According to MACE-MPA-0+D3(BJ) (machine-learned potential), TiSn2S5Se (P3m1, No. 156) has a second-order elastic constant C44 of 10.55 GPa and a VRH Poisson's ratio of 0.245.

At the PET-MAD-S 1.6+D3(BJ) (machine-learned potential) level, Ga2Al4P3Bi3 (P-4m2) shows a second-order elastic constant C44 of 41.38 GPa, a VRH Poisson's ratio of 0.275, a polycrystalline longitudinal sound velocity of 4.401 km/s, a transverse acoustic velocity v_T in polycrystalline form of 2.453 km/s and a Debye temperature from elastic constants of 276.7 K.

According to PET-OMat-S (machine-learned potential), Ti3FeRh2 (P4/mmm) has a second-order elastic constant C44 of 56.82 GPa, a VRH Poisson's ratio of 0.350, a polycrystalline longitudinal sound velocity of 5.756 km/s, a transverse acoustic velocity v_T in polycrystalline form of 2.766 km/s and a Debye temperature from elastic constants of 381.5 K.

According to MACE-MPA-0 (machine-learned potential), Sc3Pt2In (P4/mmm) has a second-order elastic constant C44 of 51.42 GPa, a VRH Poisson's ratio of 0.334, a polycrystalline longitudinal sound velocity of 4.009 km/s, a transverse acoustic velocity v_T in polycrystalline form of 2.000 km/s and a Debye temperature from elastic constants of 248.0 K.

According to PBEsol, intermetallic W5Ti3 (P-4m2, No. 115) has a second-order elastic constant C44 of 66.51 GPa, a VRH Poisson's ratio of 0.338, a polycrystalline longitudinal sound velocity of 5.001 km/s, a transverse acoustic velocity v_T in polycrystalline form of 2.472 km/s and a Debye temperature from elastic constants of 328.9 K.

At the PBEsol level, tetragonal PdO shows a second-order elastic constant C44 of 28.04 GPa, a VRH Poisson's ratio of 0.408, a polycrystalline longitudinal sound velocity of 5.288 km/s, a transverse acoustic velocity v_T in polycrystalline form of 2.083 km/s and a Debye temperature from elastic constants of 304.5 K.

At the MACE-MPA-0 (machine-learned potential) level, intermetallic YCuIn (P63/mmc, No. 194) shows a second-order elastic constant C44 of 33.68 GPa, a VRH Poisson's ratio of 0.266, a polycrystalline longitudinal sound velocity of 3.884 km/s, a transverse acoustic velocity v_T in polycrystalline form of 2.192 km/s and a Debye temperature from elastic constants of 259.3 K.

According to HSE06, intermetallic BaIn2 (P63/mmc, No. 194) has a second-order elastic constant C44 of 36.80 GPa, a VRH Poisson's ratio of 0.178, a polycrystalline longitudinal sound velocity of 3.335 km/s, a transverse acoustic velocity v_T in polycrystalline form of 2.088 km/s and a Debye temperature from elastic constants of 213.5 K.

At the MACE-MPA-0 (machine-learned potential) level, Ga2In5As2Sb5 (R3m, No. 160) shows a second-order elastic constant C44 of 17.14 GPa, a VRH Poisson's ratio of 0.307, an empirical Vickers hardness estimate of 2.985 GPa, a polycrystalline longitudinal sound velocity of 3.634 km/s, a transverse acoustic velocity v_T in polycrystalline form of 1.917 km/s and a Debye temperature from elastic constants of 200.0 K.

At the PBEsol level, intermetallic YIn2Al (P4/mmm, No. 123) shows a second-order elastic constant C44 of 39.06 GPa, a direction-averaged ω_p of 6.238 eV, a bare in-plane plasma frequency ω_p,ab of 6.389 eV, a c-axis Drude plasma frequency of 5.926 eV, a product of resistivity and electron mean free path, averaged over directions of 11.31 10⁻¹⁶ Ω m² and an in-plane ρλ product of 10.71 10⁻¹⁶ Ω m².

According to r²SCAN, intermetallic LaAl (Pm-3m, No. 221) has a second-order elastic constant C44 of 52.86 GPa, a VRH Poisson's ratio of 0.244, a polycrystalline longitudinal sound velocity of 4.359 km/s, a transverse acoustic velocity v_T in polycrystalline form of 2.536 km/s and a Debye temperature from elastic constants of 277.1 K.

According to PET-MAD-S 1.6 (machine-learned potential), Zr2BTe (P63/mmc, No. 194) has a second-order elastic constant C44 of 101.3 GPa, a VRH Poisson's ratio of 0.202, a polycrystalline longitudinal sound velocity of 5.733 km/s, a transverse acoustic velocity v_T in polycrystalline form of 3.504 km/s and a Debye temperature from elastic constants of 429.5 K.

At the PET-MAD-S 1.6 (machine-learned potential) level, Zr4AlSiN2 (P-6m2, No. 187) shows a second-order elastic constant C44 of 121.5 GPa, a VRH Poisson's ratio of 0.231, a polycrystalline longitudinal sound velocity of 6.733 km/s, a transverse acoustic velocity v_T in polycrystalline form of 3.981 km/s and a Debye temperature from elastic constants of 520.9 K.

At the PET-OMat-S (machine-learned potential) level, intermetallic Hf2Cu3Ga (R-3m, No. 166) shows a second-order elastic constant C44 of 48.69 GPa, a VRH Poisson's ratio of 0.305, a polycrystalline longitudinal sound velocity of 4.296 km/s, a transverse acoustic velocity v_T in polycrystalline form of 2.274 km/s and a Debye temperature from elastic constants of 304.7 K.

At the SevenNet-l3i5 (machine-learned potential) level, Ag2HgSnSe4 (I-42m) shows a second-order elastic constant C44 of 15.46 GPa, a VRH Poisson's ratio of 0.377, a polycrystalline longitudinal sound velocity of 3.089 km/s, a transverse acoustic velocity v_T in polycrystalline form of 1.373 km/s and a Debye temperature from elastic constants of 149.6 K.

At the PET-OMAD-S (machine-learned potential) level, In2BP3 (I-4m2, No. 119) shows a second-order elastic constant C44 of 40.57 GPa, a VRH Poisson's ratio of 0.310, an empirical Vickers hardness estimate of 5.616 GPa, a polycrystalline longitudinal sound velocity of 5.408 km/s, a transverse acoustic velocity v_T in polycrystalline form of 2.840 km/s and a Debye temperature from elastic constants of 348.3 K.